A Ga atom (neighbours O at 1.88, 1.92, 2.00, 2.01 and 2.03 Å; nearest metal Ga at 2.85 Å; 4.36 Å from the defect) at an O vacancy with two H 2.3 and 2.4 Å away (charge +1; as H2; the missing O was bonded to 3 Ga; the metals nearest to the vacant site are Ga at 1.7 Å, Ga at 2.6 Å, Ga at 2.8 Å, Ga at 2.9 Å and Ga at 3.4 Å) in amorphous Ga-Zn oxide (Ga:Zn = 5:1) was studied in HSE06 on r2SCAN geometries (remark: a learned potential made the glass; this form is never the stable one in HSE06), where its net s spin on the atom (in its PAW sphere) equals 0.004 electrons, its net p spin on the atom (in its PAW sphere) equals 0.003 electrons and its net d spin on the atom (in its PAW sphere) equals 0.001 electrons.
Within HSE06 on r2SCAN geometries, an H atom (neighbours Zn at 1.75 Å (which has 2 O), In at 1.90 Å (3 O); nearest O at 2.53 and 2.93 Å) at an O vacancy holding one H (charge 0; as H on metal; the missing O was bonded to 2 In, 1 Ga and 1 Zn; nearest metals Zn at 1.7 Å, Ga at 1.9 Å, In at 2.3 Å, In at 2.6 Å and In at 3.9 Å) in low-density amorphous structure of InGaZnO₄ at 5.24 grams per cubic centimetre (remark: a learned potential made the glass; this form is never the stable one in HSE06) is found to have a net s spin on the atom (in its PAW sphere) of 0.029 electrons.
A Ga atom (neighbours O at 1.86, 1.88, 1.99 and 2.02 Å; nearest metal Ga at 2.67 Å; 5.07 Å from the defect) with the most spin in its sphere at an O vacancy (charge +1; the missing O was bonded to 3 Ga; nearest metals Ga at 1.9 Å, Ga at 2.2 Å, Ga at 3.1 Å, Ga at 3.1 Å and Ga at 3.2 Å) in amorphous-phase Ga₂O₃ was studied in HSE06 on r2SCAN geometries (remark: a learned potential made the glass; this form is never the stable one in HSE06), where its net s spin on the atom (in its PAW sphere) equals 0.052 electrons, its net p spin on the atom (in its PAW sphere) equals 0.065 electrons and its net d spin on the atom (in its PAW sphere) equals 0.020 electrons.